Simulation summary

When SrSn3Cl8 [Pm-3m] is calculated with r²SCAN+rVV10, the computed electronic band gap is 2.86 eV.

When BaCaSi [P-62m] is calculated with hybrid DFT (HSE06), the computed electronic band gap is 0.00 eV.

When Na2ScPaS4 [P2/m] is calculated with hybrid DFT (HSE06), the computed electronic band gap is 0.00 eV.

When SrPdIn3 [Pnma] is calculated with DFT (r2SCAN), the computed electronic band gap is 0.00 eV.

When La7Co2Sn3 [Cmmm] is calculated with DFT (r2SCAN), the computed electronic band gap is 0.00 eV.

When NH4Li2Be2F7 [Pnma] is calculated with hybrid DFT (HSE06), the computed electronic band gap is 9.62 eV.

We ran hybrid DFT (HSE06) on Ag2Nb3AsS6 [Amm2] and found that its computed electronic band gap is 0.00 eV.

When Lu3TaO7 [Cmcm] is calculated with hybrid DFT (HSE06), the computed electronic band gap is 4.97 eV.